Calculations on the Ta₄Ba₅O₁₅ (101̄0) surface [P3̄m1, no. 164] (top layer half a plane of O, then Ba₂TaO₂) with r²SCAN yield a perpendicular relaxation of the outermost oxygen atoms away from the slab's central plane of 0.36 Å.
Calculations on the BeCsAsO₄ (010) surface [Pna2₁, no. 33] (top layer O, then Cs, O and Be) with r²SCAN yield a perpendicular relaxation of the outermost oxygen atoms away from the slab's central plane of -0.17 Å.
Calculations on the Ta₂La₅O₁₂ (112̄) surface [C2/m, no. 12] (top layer O, then TaO₄) with r²SCAN yield a perpendicular relaxation of the outermost oxygen atoms away from the slab's central plane of -0.24 Å.
With r²SCAN+U, we obtain for the V₂CaO₄ (110) surface [C222₁, no. 20] (top layer O, then 2 V) a perpendicular relaxation of the outermost oxygen atoms away from the slab's central plane of 0.23 Å.